Simulation summary

A cerium-for-hafnium substitution in HfZrO<sub>4</sub> (space group Cmmm) was studied in r²SCAN with HSE06 band edges (remark: such peaks were too low in GaN; not checked against measurements), where its peak emission energy E<sub>em</sub> for hole capture at charge -1 (if radiative) equals 2.48 eV.
ClF<sub>3</sub> adsorption on GaN(0001) covered by NH<sub>2</sub> on 0.75 and NH<sub>3</sub> on 0.25 of the top Ga atoms (adsorbed as the whole molecule, 0.95 per square nanometre) was studied in ωB97M-V//r²SCAN+rVV10 (remark: not checked against measurements; the slab has an unscreened polarization field; at best metastable, as a reacted form is lower in r2SCAN+rVV10), where its ΔE<sub>ads</sub> (negative means binding) equals -0.41 eV.
Within HSE06 + one-dimensional multiphonon theory, an antimony-for-gallium substitution in β-Ga<sub>2</sub>O<sub>3</sub> (space group C2/m) (Ga site with 6 O ligands, mean bond length 2.00 Å, net spin moment 1 μB when the charge is +1 and 0 μB when it is 0) (remark: one charge is never the lowest (negative U); near or past the s-wave limit, so it only shows fast capture; such values missed their lab check badly, and real capture can be far faster) is found to have an electron capture cross section by direct multiphonon emission at 300 K for the defect in charge state +1 of 2.2e-12 cm², an electron capture cross section by direct multiphonon emission at 150 K for the defect in charge state +1 of 4.9e-12 cm², an electron capture cross section by direct multiphonon emission at 450 K for the defect in charge state +1 of 1.3e-12 cm², an electron trapping coefficient at 300 K via direct multiphonon emission, trap charge state +1 prior to capture of 5e-05 cm³/s and a thermal activation energy of σ<sub>n</sub> near 300 K, electron capture at q = +1 of -0.03 eV.
A surface O atom (bonded to 4 Mg, and to W of the adsorbate; 0.5 Å above the adsorbate-free surface's top heavy atom) beside intact adsorbed W(NtBu)2(NMe2)2 on bare MgO(100) surface (surface coverage 0.57 nm⁻²) was studied in r²SCAN on r²SCAN+rVV10 geometries, where its initial-state Bader charge of O (no core hole) equals -1.54 e and its final-state Bader charge of O, including the core-hole charge equals -0.92 e.
An H on metal at an O vacancy holding two H (charge 0) in amorphous In-Zn oxide (In:Zn = 5:1) was studied in LAK on r²SCAN geometries (remark: such values missed their lab check, which had only other elements; a learned potential made the glass; some sites aren't minima in HSE06; some sites include a lasting rearrangement of the glass), where its average absolute quadrupolar coupling constant C_Q of H-2, 5 sites bonded to 1 In and 1 Zn equals 0.048 MHz.
Within r²SCAN ΔSCF, a Zn atom (neighbours O at 1.84, 1.85 and 1.99 Å; nearest metal Ga at 2.96 Å; 2.58 Å from the defect) at an O vacancy (charge +2; the missing O was bonded to 2 Ga and 1 Zn; nearest metals Zn at 2.6 Å, Ga at 2.9 Å, Ga at 3.0 Å, Zn at 3.1 Å and Zn at 3.2 Å) in amorphous InGaZnO_x (In/Ga/Zn molar ratio 1/1/2) (remark: not checked against measurements; a learned potential made the glass; includes a lasting rearrangement of the glass; without the cell's charged background, about 0.2 eV higher per unit of positive charge) is found to have a Zn 2p core-level shift (CLS) from the mean Zn binding energy in the pristine film of 0.68 eV.
Within LAK on r²SCAN geometries, an O atom (bonded to 2 In and 1 Ga; 3.11 Å from the defect) at an O vacancy with one H 2.4 Å away (charge -1; as H on metal; the missing O was bonded to 1 Ga and 2 Zn; the metals nearest to the vacant site are Zn at 1.5 Å, Ga at 1.6 Å, Zn at 1.6 Å, Zn at 3.5 Å and Ga at 3.6 Å) in amorphous InGaZnO<sub>4</sub> with a low mass density of 5.24 g cm⁻³ (remark: such values missed their lab check; a learned potential made the glass; metals trap two of the electrons, and in HSE06 such forms are almost never as stable as charge +1) is found to have a ¹⁷O quadrupolar coupling constant C_Q of 3.92 MHz.
Within optB88-vdW//rev-vdW-DF2, SiBr(CH<sub>3</sub>)<sub>2</sub>* → SiBrCH<sub>3</sub>* + CH<sub>3</sub>* on W(110) (remark: the same calculation in rev-vdW-DF2 missed its lab check) is found to have a reaction barrier measured from the adsorbed reactant of 0.47 eV.
cobalt impurity at the CSL Σ9 (221)[1-10] symmetric tilt boundary in fcc iridium (solute on the Ir site 0.6 Å away from the interface plane, boundary area of 0.89 nm² per solute atom) was studied in r2SCAN (remark: this method missed its lab check), where its segregation energy ΔE<sub>seg</sub> from a bulk Ir substitutional site (negative if bound) equals 0.17 eV.
one Br atom on free-standing monolayer h-BN, Stone–Wales defected (site reached on arriving from above, the relaxed defect's two sides being inequivalent and one designated upper) was studied in r²SCAN+rVV10 (remark: bonds of the sheet break open; new bonds form within the sheet; the atom heals the defect), where its guest z-position relative to the sheet's mid-plane, positive upward equals 2.74 angstrom, its QTAIM charge of Br equals -0.23 e, its PAW-sphere magnetic moment of Br equals 0.50 μB, its d<sub>min</sub>(guest Br–sheet N) equals 2.71 angstrom, its displacement of the most displaced sheet atom equals 1.05 angstrom and its net magnetic moment equals 1 μB.
Hf<sub>0.5</sub>Zr<sub>0.5</sub>O<sub>2</sub> + 6.25 at.% Mg (cation basis), orthorhombic Pbca, antipolar, with 3.12% of O sites empty to balance the dopant charge (Hf<sub>15</sub>Zr<sub>15</sub>Mg<sub>2</sub>O<sub>62</sub> SQS supercell, one configuration, matched to the polar phase's (111) plane at +2% biaxial strain, own lowest-energy orientation) was studied in r²SCAN+rVV10 (remark: not checked against measurements), where its energy relative to the polar orthorhombic Pca2_1 film equals -5.9 meV per formula unit.
polar orthorhombic Hf<sub>0.5</sub>Zr<sub>0.5</sub>O<sub>2</sub> (No. 29) with 3.12% of the anions replaced by N and 1.56% of the O sites vacant to balance charge ((111) thin film under 0% epitaxial strain, equal biaxial, one Hf<sub>16</sub>Zr<sub>16</sub>O<sub>61</sub>N<sub>2</sub> SQS supercell, single-domain, Cartesian 1 along the longest lattice vector of the polar cell, 3 along +P with fluorite as the zero of polarization) was studied in r2SCAN (remark: not checked against measurements), where its piezoelectric strain coefficient d<sub>33</sub>,f of a clamped thin film, normal to the film plane equals -1.82 pm/V.
Within HSE06 on r²SCAN geometries, a Ga atom (bonded to 4 O; 3.75 Å from the defect) at an O vacancy holding one H (charge +1; as H on metal; the missing O was bonded to 1 In and 2 Ga; nearest metals In at 1.6 Å, Ga at 1.9 Å, Ga at 3.2 Å, In at 3.2 Å and Ga at 3.3 Å) in indium gallium oxide (amorphous, 2 In per 1 Ga) (remark: such values missed their lab check; a learned potential made the glass; includes a lasting rearrangement of the glass; the sign means little, as η is near 1) is found to have a ⁷¹Ga quadrupolar coupling constant C_Q of 22.3 MHz.
the cleavage of the Si-N bond in Si(OH)F<sub>2</sub>-NHSiH<sub>3</sub> (Si3N4 cluster model) by aqueous F⁻ in the presence of NH<sub>4</sub>⁺ (extra explicit H2O: 3, etchant: 1 mol/L, preassociated, mechanism: associative) was studied in LC-ωPBE-D3(BJ)/SMD//B3LYP-D4 (remark: this method missed its lab check; the change with temperature is unreliable; ωB97M-V's Si-N barriers are far below those from measured etch rates), where its log₁₀(k<sub>TST</sub>/s⁻¹) per bond (80 °C, [preassociated etchant] = 1 M) equals 6.3.
the reaction AlI3* → AlI2* + I* on Al-terminated θ-CuAl2(001) precovered with 2.2 dmap per nm² (1.83 nm² cell, dmap: 1-dimethylamino-2-propoxide) was studied in RPBE//rev-vdW-DF2 (remark: the surface itself rearranges; any barrier to entering the layer is left out), where its TS energy vs. gas-phase reactant equals -0.08 eV.
Within r²SCAN+rVV10 with PBEsol's Born charges and ε∞, (Mg, W) co-doped rutile TiO<sub>2</sub> with 1 Mg and 1 W on Ti sites in 16 formula units (lowest-energy ordering among those sampled, stress-free, SG Fmm2, parent rutile axes with a ≤ b, single domain at 0 K under clamped (fixed-strain) conditions) (remark: this method missed its lab check; functionals disagree over twofold along one direction; functionals disagree on how polar it is; the cell is polar, so this may be a frozen ferroelectric's response; undoped rutile TiO2 comes out much too soft) is found to have a directionally averaged static relative permittivity ε<sub>r</sub> of 287, a static dielectric constant along a of 270, a static relative permittivity along the b axis of 270 and an ε<sub>c</sub>(0) of 319.